Calculated properties

UPmBa2O6 (Fm-3m) by r²SCAN+U (remark: 4f levels left out) -> computed band gap 2.8 eV
C6H14N4O2 (C2/c) by r²SCAN+rVV10 -> hole mass (at 16° from the normal to the bc plane) 1.9 m_e, hole mass (along b) 3.0 m_e, hole mass (at 16° from c) 5.3 m_e
HfCaAs2 (R-3m) by r2SCAN -> electrons per atom (filled shells, Hf 5d) 2.7, electrons per atom (filled shells, As 4s) 1.6, band centre from the Fermi level (filled shells, As 4s) -10.71 eV, electrons per atom (filled shells, As 4p) 4.3, band centre from the Fermi level (filled shells, As 4p) -2.62 eV
C15H15NO5 (P-1) by r²SCAN+rVV10 -> mean Bader charge (C) 0.28 e, mean Bader charge (H) 0.23 e, mean Bader charge (O) -1.24 e, mean Bader charge (N) -1.37 e
C8H15ClFNO4 (P-1) by HSE06 -> computed band gap 6.2 eV
MnV5P6O24 (P1) by r²SCAN+U -> nearest neighbours (P–O) 1.49 Å, nearest neighbours (V–O) 1.83 Å, nearest neighbours (Mn–O) 2.01 Å
Al3In2PdY3 (P-62m) by r2SCAN -> electrons per atom (filled shells, In 5p) 2.4, band centre from the Fermi level (filled shells, In 5p) -2.36 eV, electrons per atom (filled shells, Al 3p) 2.3, band centre from the Fermi level (filled shells, Al 3p) -3.03 eV
ZnAuAgSc (F-43m) by r2SCAN -> reflectance (450 nm) 34 %, reflectance (550 nm) 47 %, reflectance (633 nm) 65 %, reflectance (650 nm) 69 %
Sc4HfZn5 (P4/mmm) by r2SCAN -> field gradient Vzz (Hf) 6.25 ×10²¹ V/m², field gradient's asymmetry (Hf) 0.00, quadrupole coupling size (Hf) 509 MHz, highest NQR line (Hf) 109 MHz
Mo2LaSbO9 (C2/c) by r2SCAN -> elastic constant (C11) 101 GPa, elastic constant (C12) 31.9 GPa, elastic constant (C13) 26.3 GPa, elastic constant (C22) 54.4 GPa, elastic constant (C23) 30.9 GPa, elastic constant (C33) 58.8 GPa
Cu2CaSi (R3m) by r2SCAN -> absorption of a small sphere in water (400 to 700 nm) 28 μm²/μm³, absorption of a small sphere in water (700 to 1350 nm) 5.4 μm²/μm³
CrSrN2 (Cmce) by r2SCAN -> density 4.77 g/cm³
C6H12Cl2GeSe2 (Cmc21) by r²SCAN+rVV10 -> electron mass (along c) 0.63 m_e, electron mass (along a) 2.7 m_e, electron mass (along b) 5.1 m_e
Al2Sr3O5Cl2 (P212121) by r²SCAN + SOC -> r2SCAN gap with the coupling 4.96 eV
CsAgCdTe2 (I-4m2) by r²SCAN + SOC -> valence split off energy 0.68 eV, valence spin splitting 0.00 meV, valence spin splitting coefficient α 0.06 eV Å, conduction spin splitting 0.00 meV, conduction spin splitting coefficient α 0.18 eV Å
InMn2Y6 (Immm) by r2SCAN -> net moment 0.0 μB per atom
CaCs2I3Br (Immm) by r²SCAN shifted to the HSE06 gap + SOC -> onset of direct absorption at 1 per μm 5.05 eV, computed onset above band gap 0.19 eV, onset of direct absorption at 10 per μm 5.38 eV, direct absorption at 589 nm 0.00 per μm, efficiency of an ideal solar cell 0.5 μm thick by direct absorption 0.0 %
Be2RbPH2 (Cmcm) by r2SCAN -> hole mass (along a) 0.59 m_e, hole mass (along c) 1.7 m_e, hole mass (along b) 5.9 m_e
InMgNa2 (F-43m) by r2SCAN -> volume 25 Å³ per atom
MoO3 (Cmcm) by r²SCAN+rVV10 -> electrons per atom (filled shells, Mo 4d) 3.3, band centre from the valence band top (filled shells, Mo 4d) -4.65 eV, electrons per atom (filled shells, O 2p) 4.7, band centre from the valence band top (filled shells, O 2p) -2.96 eV
C19H14N4OS (P-1) by r²SCAN+rVV10 -> energy of formation 0.0 eV per atom
NpKCsS3 (C2/c) by r²SCAN+rVV10 -> energy of formation -1.6 eV per atom
Rb2ThTeO6 (Fm-3m) by r²SCAN shifted to the HSE06 gap -> onset of direct absorption at 10 per μm 5.67 eV, direct absorption at 589 nm 0.00 per μm, efficiency of an ideal solar cell 0.5 μm thick by direct absorption 0.0 %
Rb2CaInBr5 (Cmc21) by r²SCAN+rVV10 -> band centre from the valence band top (filled shells, Br 4p) -2.44 eV
Sr2BiFeO5 (Cmc21) by r²SCAN+U -> electrons per atom (filled shells, Bi 6s) 1.7, band centre from the valence band top (filled shells, Bi 6s) -8.38 eV, electrons per atom (filled shells, Bi 6p) 1.5, band centre from the valence band top (filled shells, Bi 6p) -3.42 eV, electrons per atom (filled shells, Fe 3d) 5.8, band centre from the valence band top (filled shells, Fe 3d) -5.32 eV
pyrochlore Sn2Tm2O7 by HSE06 (remark: 4f levels left out) -> computed band gap 4.5 eV
PbRb2P2O7 (C2/c) by r2SCAN -> electrons per atom (filled shells, Rb 4p) 6.0, band centre from the valence band top (filled shells, Rb 4p) -9.08 eV, electrons per atom (filled shells, Pb 6s) 1.9, band centre from the valence band top (filled shells, Pb 6s) -4.86 eV, electrons per atom (filled shells, Pb 6p) 0.8, band centre from the valence band top (filled shells, Pb 6p) -4.17 eV
Na2PdTe2 (Cmc21) by r²SCAN+rVV10 -> mean Bader basin volume (Na) 10.3 Å³, mean Bader basin volume (Pd) 25.7 Å³, mean Bader basin volume (Te) 43.9 Å³
LaMgCu2Ga2 (P-3m1) by r2SCAN -> energy of formation -0.4 eV per atom
Ti5WZn4 (P4/mmm) by r2SCAN -> shear modulus 60.2 GPa, Young's modulus 156 GPa, Poisson ratio 0.30, density 7.29 g/cm³, hydrostatic bulk modulus 127 GPa, universal anisotropy index 1.6
Zn5CaBa4 (P4/mmm) by r2SCAN -> plasma frequency 3.98 eV, rms Fermi velocity 5.16 ×10⁵ m/s, resistivity times mean free path 17.2 ×10⁻¹⁶ Ω m², lowest plasma frequency 3.08 eV, highest plasma frequency 4.36 eV, resistivity times mean free path along best axis 13.9 ×10⁻¹⁶ Ω m²
Ni2GaSeS2 (P1) by r2SCAN -> bulk modulus 72 GPa